HSE run on Mg3S5SeZn3 in P1 finished: average distance between Mg and its 4 nearest neighbours = 2.463 Å
HSE run on magnesium beryllium cadmium selenide (MgBe3Cd2Se6) in P1 finished: average distance between Mg and its 4 nearest neighbours = 2.534 Å